Calculated properties

Compound, Symmetry, System, Method, Remark, Result
α-quartz silica, -, "Sn–Mg complex (Sn_Si–Mg_Si), charge -2, atom: O with 1 Sn at 1.87 Å and 1 Mg at 1.93 Å, 1.9 Å from the defect", PBEsol ΔSCF on r2SCAN geometries, such values missed their lab check, O 1s binding energy shift with respect to the pristine bulk -4.26 eV
"Mo single atom + V_Te(top) + V_Te(bottom), same column, in free-standing 1H-MoTe2 monolayer", -, -, r2SCAN+rVV10, this method missed its lab check; the top is a crossing of two electronic states, "ΔETS for atom permeation, referenced to the gas-phase atom -3.51 eV; transition-state energy for passing through the sheet, relative to bulk Mo 2.48 eV; ΔETS for passing through the sheet (ref. adatom on pristine sheet) -2.47 eV"
the gas-phase dissociative ionization e⁻ + Ta(SH)2 → Ta(SH)⁺ + SH + 2 e⁻, -, -, PBE0-D3(BJ)//ωB97X-D3(BJ), not checked against measurements; a ground state's spin is unsure, 0 K thermochemical threshold energy 11.02 eV
peroxide center from intrinsic hole trapping (q = +2) in amorphous indium-gallium-zinc oxide with a metal atom ratio of 3:1:2, -, "on atoms within a few Å of an O site at the top of the valence band, originally bonded to Zn at 1.97 Å, Zn at 1.99 Å, In at 2.09 Å, Zn at 2.17 Å", r²SCAN, "a learned potential made the glass; not checked against measurements, and a related check on crystals missed; one site in one model; the holes would rather be in the valence band", E_CBM - E(2+/0) 1.30 eV; E(2+/0) - E_VBM -0.08 eV
C solute at the Σ9(221)[1-10] STGB in fcc Ir, -, one solute atom per 0.89 nm², RPBE, only its sign in r2SCAN was checked against measurements, "ΔW_sep per solute atom (Rice-Wang), solute at the most stable site of either fracture surface, negative for embrittlement -0.58 eV"
nickel, "Fm-3m, cubic", "O atom adsorption on the (111) surface, unreconstructed, with the A step (close-packed, with a square microfacet), on the vicinal (557) surface with terraces 12.0 Å wide, one O per 7.3 Å of step, with O at the step, in an hcp hollow, bonded to 2 Ni of the step's edge and 1 Ni of the terrace", r2SCAN+rVV10 on rescaled PBEsol geometries, "not checked against measurements; a single point with large forces left, so relaxing it would change the energy", energy relative to the most stable terrace site -0.17 eV
gaseous AlMe2I, -, -, PBE0-D3(BJ), -, "electric dipole moment 2.17 D; E(HOMO) -7.33 eV; calculated HOMO/LUMO gap, ΔEH-L 6.35 eV; zero-point vibrational energy 188.4 kJ/mol; S⦵(298 K) 371 J/(mol K); harmonic frequency of the mode with the highest IR intensity 744 cm^-1"
gaseous Mo(cod), -, "name: (1,5-cyclooctadiene)molybdenum", ωB97M-V//ωB97X-D3(BJ), -, contribution of molybdenum 4d atomic orbitals to the molecular orbital that loses an electron on vertical ionization 92 %; r.m.s. radius of the orbital that loses an electron on vertical ionisation 1.3 Å